DFT results

ordered Hf₀.₂₅Zr₀.₇₅N (Pm3̄m, #221)
functional: LDA
remark: doubtful: it includes the strain energy of another functional's geometry
formation energy referenced to the Fm3̄m phases of ZrN and HfN: -0.428 meV atom⁻¹